m-HfO2, Zr–Sr defect pair (Zr(Hf)–Sr(Hf))
functional: DFT (r2SCAN)
remark: the host may rearrange around Sr_Hf–Zr_Hf(+2); the host may rearrange around Sr_Hf(+2)
binding energy of the complex (Sr(Hf) (q = +2) + Zr(Hf) (q = 0) -> (Sr(Hf)–Zr(Hf)) (q = +2), energy released on pairing): -0.22 eV